First-principles data

crystal & system & functional & remark & Ge 2p binding energy shift referenced to the average in the interior of defect-free Si$_{0.5}$Ge$_{0.5}$ [eV] \\
\hline
pseudomorphic Si$_{0.5}$Ge$_{0.5}$ layer on the Si(001) substrate & Ge atom (bonded to 3 Si at 2.38 to 2.42 Å and 1 Ge at 2.43 Å; 3.8 Å from the defect's centre; 0.7 Å into the Si0.5Ge0.5 from the interface) at a Ge vacancy (charge -1; spin moment 1 μB; 3.5 Å into the Si0.5Ge0.5 from the interface) in a stack & PBEsol ΔSCF on HSE06 geometries & atoms' shifts narrowly missed their lab check; one small model of the interface; the mean of any spin-split line & -0.32 \\